Q: What does r2SCAN meta-GGA give for MgZnHgTe3 (space group Imm2) (biaxially strained by -1% in the (001) plane)?
A: The longest distance from Hg to its first shell of neighbours is 2.832 Å and the strain normal to the (001) plane is 1.253 %.